Calculated properties

At the HISS level, Ba$_3$Ga$_2$Ge$_2$ (barium gallium germanide) (Immm) shows a lowest ω$_{opt}$(Γ) (< 0 if imaginary) of 53.94 cm-1. According to WC, LiHfCoGe (lithium hafnium cobalt germanide) (F$\bar{4}$3m) has a lowest ω$_{opt}$(Γ) (< 0 if imaginary) of 185.6 cm-1. At the PBEsol level, CuAl$_3$In$_2$Se$_8$ (copper aluminum indium selenide) (P$\bar{4}$) shows a lowest ω$_{opt}$(Γ) (< 0 if imaginary) of 48.04 cm-1, an absorption edge at α = 10 μm⁻¹ of 2.266 eV, a R(589 nm) of 27.71 %, an index of refraction at 589 nm of 3.164, an Im(ñ) at 589 nm of 0.411 and an index of refraction at 193 nm of 1.938. At the PET-OMat-S (machine-learned potential) level, Zr$_4$CoRh$_5$Sn$_4$ intermetallic (Pm) shows a lowest ω$_{opt}$(Γ) (< 0 if imaginary) of 86.49 cm-1. At the PET-OMat-S (machine-learned potential) level, UNiGa$_5$ intermetallic (P4/mmm) (remark: not the ground state) shows a lowest ω$_{opt}$(Γ) (< 0 if imaginary) of 92.50 cm-1. According to r2SCAN+rVV10, Sc2Se2S (R3m) has a lowest ω$_{opt}$(Γ) (< 0 if imaginary) of 76.17 cm-1. At the PBEsol level, YCo$_2$P$_2$ (yttrium cobalt phosphide) (I4/mmm) shows a lowest ω$_{opt}$(Γ) (< 0 if imaginary) of 176.3 cm-1. According to PET-OMat-S (machine-learned potential), Ti3VTe6 (R-3) has a lowest ω$_{opt}$(Γ) (< 0 if imaginary) of 63.73 cm-1. At the rVV10 level, C$_{40}$H$_{60}$N$_2$O$_6$ (P$\bar{1}$) (at 2 GPa) shows a lowest ω$_{opt}$(Γ) (< 0 if imaginary) of 55.03 cm-1. At the SevenNet-l3i5 (machine-learned potential) level, Co$_4$N$_3$ (cobalt nitride) (I4/mmm) shows a lowest ω$_{opt}$(Γ) (< 0 if imaginary) of -205.2 cm-1. At the PET-OMat-S (machine-learned potential) level, Hf$_3$Zr$_3$CoSb$_2$ (hafnium zirconium cobalt antimonide) (P$\bar{6}$2m) shows a lowest ω$_{opt}$(Γ) (< 0 if imaginary) of 82.40 cm-1. According to PET-OMat-S (machine-learned potential), FePdNi intermetallic (Imm2) has a lowest ω$_{opt}$(Γ) (< 0 if imaginary) of 158.9 cm-1. According to SOGGA, a nanosheet of GeSeTe (biaxially strained in plane by +1%) has a lowest ω$_{opt}$(Γ) (< 0 if imaginary) of 74.45 cm-1. At the PET-OMat-S (machine-learned potential) level, NbAg7 (Fm-3m) shows a lowest ω$_{opt}$(Γ) (< 0 if imaginary) of 64.02 cm-1. At the PET-OMat-S (machine-learned potential) level, MnIr$_4$CuGa$_2$ intermetallic (P4/mmm) (remark: not the ground state) shows a lowest ω$_{opt}$(Γ) (< 0 if imaginary) of 62.55 cm-1. According to SevenNet-l3i5+D3(BJ) (machine-learned potential), Ge6H16O4P2 (P-1) has a lowest ω$_{opt}$(Γ) (< 0 if imaginary) of 43.88 cm-1. According to PBEsol, SrGeCl$_6$ (Fm$\bar{3}$m) has a lowest ω$_{opt}$(Γ) (< 0 if imaginary) of -52.17 cm-1. At the HSE06 level, In$_2$SnAs (indium tin arsenide) (P6$_3$/mmc) shows a lowest ω$_{opt}$(Γ) (< 0 if imaginary) of 31.91 cm-1. According to PBEsol, NaUO3 (Pm-3m) has a lowest ω$_{opt}$(Γ) (< 0 if imaginary) of -66.50 cm-1. At the SevenNet-l3i5 (machine-learned potential) level, Zn$_3$Hg$_2$Se$_5$ (zinc mercury selenide) (R3m) shows a lowest ω$_{opt}$(Γ) (< 0 if imaginary) of 20.60 cm-1. At the SevenNet-0 (machine-learned potential) level, AgLi$_2$IrH$_6$ (silver lithium iridium hydride) (P$\bar{3}$m1) shows a lowest ω$_{opt}$(Γ) (< 0 if imaginary) of 44.59 cm-1. According to r2SCAN+D3(BJ), Sb$_5$Se$_2$ (I4/mmm) has a lowest ω$_{opt}$(Γ) (< 0 if imaginary) of -88.01 cm-1. According to vdW-DF-cx, La$_3$RuSn intermetallic (Pm$\bar{3}$m) has a lowest ω$_{opt}$(Γ) (< 0 if imaginary) of 34.26 cm-1. According to PET-MAD-S 1.6 (machine-learned potential), PbHg$_2$SSe$_2$ (Cmc2$_1$) has a lowest ω$_{opt}$(Γ) (< 0 if imaginary) of 17.33 cm-1. According to SevenNet-l3i5 (machine-learned potential), IrNi$_{11}$ intermetallic (P$\bar{6}$2m) has a lowest ω$_{opt}$(Γ) (< 0 if imaginary) of 87.48 cm-1. At the EAM (force field) level, PtCo$_4$Pd intermetallic (P3m1) shows a lowest ω$_{opt}$(Γ) (< 0 if imaginary) of 52.69 cm-1. According to MACE-MPA-0 (machine-learned potential), CoTi2Cu2 (P-3m1) has a lowest ω$_{opt}$(Γ) (< 0 if imaginary) of 28.44 cm-1. According to HSE06, CaCoAgSi2 (I-4m2) has a lowest ω$_{opt}$(Γ) (< 0 if imaginary) of 125.4 cm-1. At the r2SCAN level, TiZnIn$_2$ intermetallic (P4/mmm) shows a lowest ω$_{opt}$(Γ) (< 0 if imaginary) of 98.57 cm-1. According to MACE-MPA-0 (machine-learned potential), Ni$_3$PdTe$_8$ (nickel palladium telluride) (C2/m) has a lowest ω$_{opt}$(Γ) (< 0 if imaginary) of 55.60 cm-1. According to PET-OMat-S (machine-learned potential), Ca2PtNiO6 (R-3) has a lowest ω$_{opt}$(Γ) (< 0 if imaginary) of -35.28 cm-1. According to PBEsol, LaBiGeN$_2$O$_2$ (P3m1) has a lowest ω$_{opt}$(Γ) (< 0 if imaginary) of 66.86 cm-1, a relative permittivity ε$_r$ (electronic contribution, averaged over directions) of 6.782 and an orientationally averaged refractive index in the long-wavelength limit of 2.604.